Computed values

Rb2 S4 Sc1 Y1 (P2/m, #10) | PBEsol (remark: doubtful) | mean electron effective mass 0.60 electron masses
Hg1 Mg1 Se2 (I-42d, #122) | SCAN0 | theoretical band gap 2.42 eV
Ge1 Sc2 Te1 (P63/mmc, #194), +1.2% [11-20] uniaxial strain | HSE06 | volume 23.4 Å³ per atom
C1 Co2 Ru1 Sc1 (P4/mmm, #123) | r²SCAN | lattice constant a 3.836 Å | lattice constant c 4.023 Å | density 7.738 g/cm³ | mean distance to the nearest neighbour 2.096 Å | mean distance from Sc to its 12 nearest neighbours 2.757 Å
Ge1 La1 P1 Ru2 (I4mm, #107), ε_biax = +2% in the (001) plane, all other strains zero | r²SCAN (remark: without LO-TO splitting) | highest zone-center phonon frequency 327 cm⁻¹
Fe3 Ga1 Si2 (P6/mmm, #191), biaxial ε∥ = -1.6%, (0001) plane | r²SCAN | theoretical band gap 0.00 eV
Ca1 Li1 Pd1 Zn1 (R3m, #160) | PBEsol | resistivity times mean free path, ρλ (mean over directions) 12.33 10⁻¹⁶ Ω m² | resistivity times mean free path, ρλ (in the basal plane) 11.08 10⁻¹⁶ Ω m² | resistivity times mean free path, ρλ (along c) 15.90 10⁻¹⁶ Ω m² | Poisson's ratio (Hill average) 0.321 | longitudinal speed of sound in a polycrystal 3.817 km/s | transverse speed of sound in a polycrystal 1.962 km/s
Al4 As5 Ga1 (I-4, #82) | PBEsol | volume 22.8 Å³ per atom
K2In2Si3GeO12 (P1) | PBEsol | formation energy -2.28 eV per atom
Ca1 Ir1 Ru1 Si2 (I-4m2, #119) | PBEsol+DMFT | largest lasting moment of a d shell in the paramagnet 0.050 μB | largest instantaneous moment of a d shell 1.385 μB | mass enhancement of the quasiparticles 1.047
Hf3 Pt1 Zn2 (P-3m1, #164) | PBEsol | density of states within about 0.2 eV of the Fermi level 0.859 states/eV per atom | shear modulus (Hill average) 25.93 GPa | Young's modulus (Hill average) 73.44 GPa | elastic constant C11 200.0 GPa | elastic constant C12 134.5 GPa | elastic constant C13 107.1 GPa
Al1 As1 B1 Sb1 (Pmm2, #25), biaxial ε∥ = -1%, (001) plane | PBEsol (remark: without LO-TO splitting) | highest zone-center phonon frequency 562 cm⁻¹